Calculated properties

[the study of adsorption in BEEF-vdW (on RPBE's structures)] L12 PdCu3 [Pm-3m], (111) surface: spread of the adsorption energy of S over BEEF-vdW's ensemble = 0.19 eV